Computed values

Compound	Space group	Method	Remark	Energy relative to the C222 phase [meV atom⁻¹]
InSn	Pm-3m	r2SCAN	doubtful: it includes the strain energy of another functional's geometry	61.51